Simulation summary

Within GLLB-SC, PbCdSe2 (P3m1) is found to have a mean electron effective mass of 0.39 electron masses.